Calculated properties

1. O3-sodium cobalt oxide in R-3m, No. 166, [1-100] axis strained by +1%, remaining dimensions unchanged: PBEsol average nearest-neighbor distance ⟨d_NN⟩ 2.026 Å, distance from cobalt to the closest atom in its first coordination shell 1.928 Å, distance from cobalt to the furthest atom in its first coordination sphere 1.936 Å
2. tungsten diarsenide in I4/mcm, No. 140, at the lattice parameters of WSb2: r2SCAN average nearest-neighbor distance ⟨d_NN⟩ 2.856 Å, mean bond length between the As site and its 5 nearest neighbours 2.883 Å